| Compound | System | Theory | Remark | Interaction potential at an internuclear distance of 0.3 Å [eV] | Interaction potential at an internuclear distance of 0.35 Å [eV] | Interaction potential at an internuclear distance of 0.4 Å [eV] | Interaction potential at an internuclear distance of 0.45 Å [eV] | Interaction potential at an internuclear distance of 0.5 Å [eV] | Interaction potential at an internuclear distance of 0.6 Å [eV] |
|---|---|---|---|---|---|---|---|---|---|
| an isolated pair of neutral Zn and Xe atoms | lowest electronic state found, relative to the separate atoms | scalar-relativistic r²SCAN | not checked against measurements | 9711.0 | 6542.9 | 4608.2 | 3249.7 | 2328.6 | 1292.1 |